Computed values

PBEsol on HSE06 geometries predicts that a complex of Mo incorporated on the In sublattice and an O interstitial (Mo<sub>In</sub>–O<sub>i</sub>) in cubic indium oxide (0 charge state, spin-1/2, at the In site with 6 O neighbors at an average distance of 2.19 Å, near-C1 symmetry) has an integrated spin density summed over all In sites of 0.14 electrons, an integrated spin density summed over all Mo sites of 0.59 electrons and an integrated spin density summed over all O sites of 0.28 electrons. HSE06 gives N on P's site next to a vacancy of In in zinc-blende InP in F-43m (charge -2, spin 1/2, about Cs symmetry) an integrated spin density summed over all In sites of 0.04 electrons, an integrated spin density summed over all N sites of 0.00 electrons and an integrated spin density summed over all P sites of 0.96 electrons.